Sn3GaPd4Y2 (space group #21) / r2SCAN+SOC / DOS near EF (about ±0.4 eV) 0.474 states/eV per atom
ZrScN (space group #156), P atom occupying a N lattice site (P_N), 1-in-9 replacement / PBEsol / DOS near EF (about ±0.4 eV) 0.756 states/eV per atom
AgNi3Ca2Sb4 (space group #115), Pt atom occupying an Ag lattice site (Pt_Ag), 1-in-4 replacement / r2SCAN / DOS near EF (about ±0.4 eV) 0.464 states/eV per atom
Hf2TaS3Te3, P substituting for Te (site 2 of 3) in a sheet, 1 in 9 / PBEsol / DOS near EF (about ±0.4 eV) 0.350 states/eV per atom
Ni2FeMn2 (space group #12) / PBEsol / DOS near EF (about ±0.4 eV) 1.326 states/eV per atom / degree of spin polarisation around EF -9.99 % / highest spin moment of any atom 2.316 Bohr magnetons / mixing enthalpy with respect to R-3m Mn2Fe3 and R-3m Mn2Ni3 -1.854 meV atom⁻¹
La2Rh4ZnGa3 (space group P-4m2), Li substituting for Zn, 1 in 4 / r2SCAN / DOS near EF (about ±0.4 eV) 0.449 states/eV per atom
MoNb2CN2 (space group #156), Pb atom occupying a Nb lattice site (Pb_Nb) (next to 3 C and 3 N), 1-in-8 replacement / HSE06 / DOS near EF (about ±0.4 eV) 0.114 states/eV per atom
AlGa4PSb4 (space group #160), Cd atom occupying a Ga lattice site (Cd_Ga) (site 3 of 4), 1-in-12 replacement / PBEsol (remark: doubtful: it relaxed to a cell whose proportions differ from the given one's by over 8%) / DOS near EF (about ±0.4 eV) 0.149 states/eV per atom